DFT results

bare (100) face of TiN, reaction Hf(NEtMe)4 → Hf(NEtMe)3* + NEtMe* (Hf(NEtMe)4 = tetrakis(ethylmethylamido)hafnium), 1.16 nm² of surface per supercell / r2SCAN+rVV10 (remark: crowded by its periodic images) / Hf–N separation at the saddle point for the bond that breaks 3.57 Å / TS imaginary frequency (lower bound) 164 1/cm